First-principles data

Ta2VC3 (I4/mmm), neutral C vacancy (next to 5 Ta and 1 V), 30-atom cell; DFT (r2SCAN); density of states within about 0.4 eV of the Fermi energy: 0.437 states/eV per atom
ordered Mo$_{0.5}$W$_{0.5}$CrSi$_{4}$ (P$\bar{1}$); DFT (PBE); density of states within about 0.4 eV of the Fermi energy: 0.161 states/eV per atom
SnHfS$_{2}$Te$_{2}$ (P3m1), $\mathrm{Ga_{Sn}}$ defect, -0.5% biaxial strain in the (0001) plane, 1/4 doping; PBE+D3(BJ); density of states within about 0.4 eV of the Fermi energy: 0.288 states/eV per atom
ZrTiC2 (P4/mmm), neutral C vacancy (next to 4 Ti and 2 Zr), 32-atom cell; DFT (LDA); density of states within about 0.4 eV of the Fermi energy: 0.267 states/eV per atom
Si$_{2}$CGe (R3m), neutral $\mathrm{C_{Si}}$ defect (3-fold site), simulation box of 28 atoms; GFN1-xTB (tight binding); density of states within about 0.4 eV of the Fermi energy: 0.195 states/eV per atom
TiAg (P4/nmm), neutral C interstitial, 32-atom cell; DFT (LDA); density of states within about 0.4 eV of the Fermi energy: 0.602 states/eV per atom
rock-salt TiN (Fm-3m), P substituting for N, 1 in 16; DFT (PBEsol); density of states within about 0.4 eV of the Fermi energy: 0.419 states/eV per atom
La2NP (R-3m), Pr substituting for La, 1 in 14; DFT (PBE); density of states within about 0.4 eV of the Fermi energy: 0.276 states/eV per atom; spin polarisation near the Fermi level: 50.02 %; M$_{tot}$ per cell: 1.474 μ_B; maximum spin magnetic moment on a single atom: 1.550 μ_B
barium ruthenium niobium oxide Ba$_{2}$RuNbO$_{6}$ (P4/mmm); DFT (PBEsol); density of states within about 0.4 eV of the Fermi energy: 0.311 states/eV per atom; spin polarisation near the Fermi level: -18.06 %; maximum spin magnetic moment on a single atom: 0.746 μ_B
anti-ThCr2Si2-type BiLa$_{2}$O$_{2}$; DFT (r2SCAN); density of states within about 0.4 eV of the Fermi energy: 0.155 states/eV per atom
WMo (Pmmm), Zr substituting for W (next to 4 Mo and 4 W), 25% Zr; SCAN; density of states within about 0.4 eV of the Fermi energy: 0.482 states/eV per atom
bcc Au, $\mathrm{Cu_{Au}}$ defect, 1 of 32 replaced; WC; density of states within about 0.4 eV of the Fermi energy: 0.279 states/eV per atom